Simulation summary

| Formula | Symmetry | Method | Result |
|---|---|---|---|
| Cu2PdTe6 | P-31m | r²SCAN+rVV10 | Cu 3d electron count per atom (filled states) 9.7; centre of gravity of the occupied Cu 3d states with respect to the Fermi energy -3.31 eV; Pd 4d electron count per atom (filled states) 9.1; centre of gravity of the occupied Pd 4d states with respect to the Fermi energy -3.85 eV; Te 5s electron count per atom (filled states) 1.9; centre of gravity of the occupied Te 5s states with respect to the Fermi energy -11.56 eV |
| trigonal Ag2CuPt3 | P-3m1, #164 | r2SCAN | Pt 5d electron count per atom (filled states) 9.1; centre of gravity of the occupied Pt 5d states with respect to the Fermi energy -3.05 eV; Cu 3d electron count per atom (filled states) 9.8; centre of gravity of the occupied Cu 3d states with respect to the Fermi energy -2.21 eV; Ag 4d electron count per atom (filled states) 9.9; centre of gravity of the occupied Ag 4d states with respect to the Fermi energy -4.58 eV |